Simulation summary

[r²SCAN] Mg4ZnSn3 [P4/mmm], (110) surface, 9.1 Å film: electron work function = 3.74 eV
[GGA-PBEsol] ZrNiSi [#44], neutral Zrᵢ, 24-atom cell: electronic DOS in a window of about ±0.4 eV centered on the Fermi energy = 0.542 states/eV per atom
[HSE] WPt2 [Immm], Zr substituting for W, 1 in 9: substitution energy E_sub = -2.35 eV
[MACE-MPA-0 (machine-learned potential)] SnTaNbO₆(010) slab [#8], 7.7 Å film: surface formation energy = 0.48 J/m²
[GGA-PBEsol] IrNi₅Zn₆(010) slab [#65], 18.3 Å film: electronic DOS in a window of about ±0.2 eV centered on the Fermi energy = 0.422 states/eV per atom
[SG4] MgCdHgS₃ [#156]: calculated maximum gap around the Fermi energy = 0.723 eV, calculated E_LUMO − E_HOMO = 0.723 eV
[MACE-MPA-0 (machine-learned potential)] La₅Y₃Bi₄As₂Te₂ [#8]: cell volume per atom = 32.5 Å³/atom
[r²SCAN] Mg4N2HF [Imma]: electron band mass = 0.71 m₀
[r²SCAN] SrScIn(100) slab [#129], 7.4 Å film: surface formation energy = 0.95 J/m²
[rMS-RPBEl] Cs4H3Br [Pmmm] (remark: doubtful): electron band mass = 0.66 m₀
[GGA-PBEsol] GeBi2Te4 [R-3m], Re substituting for Bi, 1 in 8: calculated E_LUMO − E_HOMO = 0.000 eV
[r²SCAN] cubic indium nitride, Y_In, 1 in 16 (remark: doubtful: it includes the strain energy of another functional's geometry): substitution energy E_sub = -3.09 eV